Simulation summary

formula	case	functional	mixing energy relative to isostructural TiPtSe3Te and TiPtS3Te sheets [meV atom⁻¹]
PtSSe2TeTi	sheet	PET-MAD-S 1.6 (machine-learned potential)	2.503